Computed values

formula & space group & case & functional & remark & result \\
\hline
trigonal LiNbO$_3$ & - & Pt on the Nb site (PtNb) & r²SCAN with HSE06 band edges & spin-orbit coupling matters here, and is left out; less sure for a partly filled d or f shell; the carriers may be the host's own; a charge may not be stable; the host's gap is unsure & transition level above valence band (+4/+3) 0.52 eV; transition level below conduction band (+4/+3) 4.51 eV; transition level above valence band (+3/+2) 0.68 eV; transition level below conduction band (+3/+2) 4.35 eV \\
MnCl2(10-14) & - & reaction Mn(HCOO)* + Cl* + HCOOH(g) → Mn(HCOO)2* + HCl(g) at a top Mn atom (originally bonded to 5 Cl), 1.58 nm² cell & ωB97M-V//r²SCAN+rVV10 & not checked against measurements & reaction energy of the ligand's uptake 0.11 eV \\
amorphous gallium-zinc oxide (1:5 Ga:Zn) & - & O atom (neighbours Zn at 1.92 Å (which has 3 O), Zn at 1.92 Å (5 O), Zn at 1.95 Å (4 O), Zn at 1.96 Å (3 O); 2.53 Å from the defect) at an O vacancy holding one H (charge -1; as H on metal; the missing O was bonded to 4 Zn; nearest metals Zn at 1.6 Å, Zn at 1.7 Å, Zn at 1.7 Å, Zn at 2.2 Å and Zn at 3.5 Å) & DFT-r2SCAN & not checked against measurements; a learned potential made the glass; metals trap two of the electrons, and in HSE06 such forms are almost never as stable as charge +1; without the cell's charged background, about 0.2 eV higher per unit of positive charge; with the core hole its sign may differ & initial-state O 1s binding-energy shift (relative to its element's mean in the defect-free film) -0.44 eV; initial-state O 1s binding-energy shift (relative to the same atom without the defect) -0.84 eV \\
pseudomorphic Si0.5Ge0.5 on Si(001) & - & Si atom (bonded to 2 Si at 2.34 to 2.42 Å and 1 Ge at 2.42 Å; 2.0 Å from the defect's centre; 6.4 Å into the Si0.5Ge0.5 from the interface) at a Si vacancy (charge -2; 7.7 Å into the Si0.5Ge0.5 from the interface) in a stack & PBEsol ΔSCF on HSE06 geometries & atoms' shifts narrowly missed their lab check; one small model of the interface; not converged with the cell's size; the frozen core made Si's shifts 12% too large in test molecules & core-level Si 2p binding-energy shift (relative to the same atom without the defect) -0.80 eV; initial-state part of the Si 2p shift (relative to the same atom without the defect) -0.40 eV; final-state (screening) part of the Si 2p shift (relative to the same atom without the defect) -0.40 eV \\
clean monoclinic HfO$_2$(-111) slab & - & Cl atom (in Cl2Si; bonded to Si) of the adsorbed product of the step SiCl3* → SiCl2* + Cl* (earlier: Si2Cl6 dissociates at its bond to SiCl3; SiCl3 = trichlorosilyl), coverage 0.76 × 10¹⁴ cm⁻² & r²SCAN ΔSCF on r²SCAN+rVV10 geometries & not checked against measurements; the product may have lower forms & core-level Cl 2p3/2 binding-energy shift (relative to Cl bonded to Si in gaseous Si2Cl6) -1.15 eV; initial-state part of the Cl 2p3/2 shift (relative to Cl bonded to Si in gaseous Si2Cl6) -0.32 eV; final-state (screening) part of the Cl 2p3/2 shift (relative to Cl bonded to Si in gaseous Si2Cl6) -0.83 eV \\
Si$_2$H$_6$* + I* → SiH$_3$SiH$_2$* + HI* on Si-terminated NbSi$_2$(10-12) with an I precoverage of 5.2 per nm² & - & 1.53 nm² surface supercell & optB88-vdW//rev-vdW-DF2 & the same calculation in rev-vdW-DF2 missed its lab check on clean surfaces' barriers; the layer rearranges into a higher form than its reference, and a lower one may exist; the barrier may be too high, as the path starts above the reactants' lowest state & reverse activation barrier from the separately adsorbed products 2.91 eV \\
reaction SiH$_3$CH$_3$* → CH$_3$* + SiH$_3$* on Si-terminated C54-TiSi$_2$(111) precovered with 1.7 C$_6$H$_6$ per nm² & - & 1.82 nm² surface supercell & rev-vdW-DF2 & this method missed its lab check on clean surfaces' barriers; it binds differently on the clean surface; the clean surface's cell may differ in width & energy of the transition state less that on the clean surface, both relative to the gas -0.04 eV \\
[Ce(H$_2$O)$_8$]³⁺(aq) + C$_3$H$_6$NO$_3$⁻(aq) ⇌ [Ce(C$_3$H$_6$NO$_3$)(H$_2$O)$_6$]²⁺(aq) + 2 H$_2$O & - & ligand, in any protonation state: L-serinate & r²SCAN-D4/SMD//B3LYP-D4 with no outer waters & the same calculation in ωB97M-V/SMD missed its lab check; the method's mean absolute error on like measurements is 10.1 log units; Ce's f orbital was held fixed, which can move it by several kJ/mol & log10 of the binding constant at 25 °C 11.2 \\
bare Al(111) & - & N atom (bonded to 2 C and Si, and to Al of the surface) of intact adsorbed SiH3(NMe2), coverage 0.91 per nm² & r²SCAN ΔSCF on r²SCAN+rVV10 geometries & its lab check passed, but had no case like this & core-level N 1s binding energy (from the Fermi level, calibrated to one measured line) 400.24 eV \\
tetragonal P42/nmc Hf$_{0.5}$Zr$_{0.5}$O$_2$ with Al and Mo substituting 12.5% and 6.25% of the cations, respectively & - & stress-free, Hf$_{13}$Zr$_{13}$Al$_4$Mo$_2$O$_{64}$ SQS supercell, one configuration & r²SCAN+rVV10 & the tetragonal cell is distorted, and is tetragonal only on average & mean Bader charge of Al 2.59 e; mean Bader charge of Hf 2.73 e; mean Bader charge of Zr 2.69 e; mean Bader charge of Mo 2.85 e; mean Bader charge of O -1.35 e \\
amorphous SiO2 with 1.4 free OH per nm² & - & etch step (*O)3Si(OH) + H2O(g) + H2O(g) → (*O)2Si(OH)2 + *OH + H2O(g) (H2O breaking the Si-O back bond, with a second H2O as the proton's relay), at the Si that starts bonded to O at 1.62, O at 1.63, O at 1.65 and O at 1.66 Å, whose 1.66 Å bond breaks, 1.45 nm² cell & HSE06-D3(BJ)//r²SCAN+rVV10 & r2SCAN+rVV10 missed its lab check on barriers; one patch of a glass that a learned potential made; one site of one small amorphous model; the barrier may be largely the molecule's release from another site; the surface is metastable, as it has a lower form & activation barrier (from the adsorbed state) 0.48 eV; transition-state energy (relative to the separated reactants) -0.84 eV; reverse barrier (from the adsorbed products) 1.35 eV; overall barrier (largest rise from any state to a later one, desorption included) 0.48 eV \\
rhombohedral Pb$_2$ZrTiO$_6$ & #160 & Fe on the Pb site (FePb), substitutional site 3a, coordination number 9 with O ligands, mean bond length at the site 2.77 Å & DFT-HSE06 & not converged with the cell's size; a lower state may be missing; less sure for a partly filled d or f shell; a charge may not be stable; the carriers may be the host's own; the host's gap is unsure; this method missed its lab check & transition level above valence band (-1/-2) 3.26 eV; transition level below conduction band (-1/-2) 0.66 eV \\